DFT results

Compound  Case  Functional  Remark  2D elastic stiffness c11 (single layer) [N/m]  2D elastic stiffness c12 (single layer) [N/m]
an antiparallel bilayer of PtS2 sliding from AbC AcB to AbC BaC stacking  under a vertical pressure of 2 GPa, sites lettered from the bottom, anions in capitals  r2SCAN+rVV10  not checked against measurements  96.4  26.7
a parallel bilayer of MoSe2 sliding from AbA BcB to AbA CaC stacking  at +2% biaxial strain, sites lettered from the bottom, anions in capitals  DFT (LDA)  not checked against measurements  107.0  23.5
a parallel bilayer of WS2 sliding from AbA BcB to AbA CaC stacking  under a vertical pressure of 0.5 GPa, sites lettered from the bottom, anions in capitals  r2SCAN+rVV10  not checked against measurements  159.1  35.3
stack of two identically oriented BN monolayers gliding from the Ab Bc to the Ab Ca arrangement  at +4% biaxial strain, sites lettered from the bottom, anions in capitals  DFT (LDA)  not checked against measurements  229.6  29.3
parallel H-MoTe2 homobilayer along the lateral displacement pathway from AbA BcB to AbA CaC  at +1% biaxial strain, sites lettered from the bottom, anions in capitals  DFT (LDA)  not checked against measurements  89.2  19.3